| Compound | Space group | Case | Method | Remark | Result |
|---|---|---|---|---|---|
| ordered Ba₀.₅Ca₀.₅Au | P4/mmm, tetragonal | - | DFT-r2SCAN | - | ρab (phonon-limited, 300 K) 22.68 μΩ-cm; c-axis ρe-ph at 300 K 23.96 μΩ-cm; electron-phonon interaction constant lambda 0.449; electronic MFP λe (T = 300 K) 6.601 nm |
| AuZn | P3̄m1, trigonal | 3/3 superlattice | r2SCAN+SOC | - | DOS within ~0.4 eV of EF 0.292 states/eV per atom |
| Ga2SeTe2 | Cc | -1% biaxial strain in the (010) plane | DFT-PBEsol | without LO-TO splitting | top zone-centre optical mode 267 cm-1 |
| SnCu₂Ag | Amm2, orthorhombic | - | DFT-HSE06 | - | DOS within ~0.2 eV of EF 0.227 states/eV per atom |
| ZrTiN2 | R-3m | - | PET-OMat-S (machine-learned potential) | - | atomic volume 10.9 A^3/atom |
| CuAgAu | Imm2, orthorhombic | - | DFT-PBEsol | - | lowest zone-centre optic mode frequency (negative when imaginary) 99.35 cm-1 |
| Cu₃S₂ | R32, rhombohedral | cell parameters taken from Pd₃S₂ | DFT (LDA) | doubtful: the average over energy may be far from the value at the Fermi level itself, and can even change the other way | DOS within ~0.2 eV of EF 1.037 states/eV per atom |
| AuNi₄Sc | F4̄3m, cubic | +2.4% strain applied along the [111] axis | DFT-r2SCAN | - | atomic volume 13.0 A^3/atom |